compound	space group	functional	ΔEf [eV/atom]
VRu5Ir2	Amm2	r2SCAN	-0.2
AlGaMo	#141	r2SCAN	-0.3
ZrSeS	#156	r²SCAN+rVV10	-1.7
beta-cadmium diphosphide	#96	r2SCAN	-0.2
Al2Sc2C3	#166	HSE06	-0.6
InNi3GeS2	#166	r2SCAN	-0.4
CsInS2	C2/c	HSE06	-1.1
PtTi3C2	#194	r2SCAN	-1.0